When gaseous GaH2(NH2) (name: amidodihydridogallium) is calculated with CCSD(T)//ωB97X-D3(BJ), the vertical ionization energy is 9.83 eV.
We ran ωB97M-V//ωB97X-D3(BJ) on gaseous ZrF (name: zirconium monofluoride) (remark: a ground state's spin is unsure) and found that its vertical ionization energy is 6.75 eV.
We ran B2GP-PLYP-D3(BJ)//ωB97X-D3(BJ) on gaseous WF5(NEt2) (name: (diethylamido)pentafluorotungsten) (remark: not checked against measurements) and found that its vertical ionization energy is 10.03 eV, its vertical electron affinity is 1.99 eV, its adiabatic electron affinity is 2.41 eV and its anion vertical detachment energy is 2.74 eV.
When gaseous B(OiPr)3 (name: triisopropoxyborane) is calculated with r2SCAN-D4//ωB97X-D3(BJ) (remark: not checked against measurements), the vertical ionization energy is 9.08 eV and the adiabatic ionization energy (the cation is rearranged) is 8.54 eV.
When gaseous MoH(CO)5 (name: pentacarbonylhydridomolybdenum) is calculated with B2GP-PLYP-D3(BJ)//ωB97X-D3(BJ) (remark: not checked against measurements), the vertical ionization energy is 8.34 eV, the adiabatic ionization energy is 7.28 eV, the vertical electron affinity is 2.82 eV, the adiabatic electron affinity is 3.35 eV and the anion vertical detachment energy is 3.72 eV.
We ran ωB97M-V//ωB97X-D3(BJ) on gaseous W(NH2)2 (name: diamidotungsten) (remark: not checked against measurements; a ground state's spin is unsure) and found that its vertical ionization energy is 7.42 eV, its adiabatic ionization energy is 6.47 eV, its vertical electron affinity is 0.72 eV and its adiabatic electron affinity is 0.83 eV.
We ran PBE0-D3(BJ)//ωB97X-D3(BJ) on gaseous Ta(NtBu)Br (name: bromo(tert-butylimido)tantalum) (remark: not checked against measurements; a ground state's spin is unsure) and found that its vertical ionization energy is 6.98 eV, its adiabatic ionization energy is 6.75 eV, its vertical electron affinity is 1.31 eV and its adiabatic electron affinity is 1.62 eV.
When gaseous MoOF3 (name: trifluorooxomolybdenum) is calculated with r2SCAN-D4//ωB97X-D3(BJ) (remark: not checked against measurements), the vertical ionization energy is 9.38 eV, the adiabatic ionization energy is 8.84 eV, the vertical electron affinity is 1.15 eV, the adiabatic electron affinity is 2.12 eV and the anion vertical detachment energy is 2.80 eV.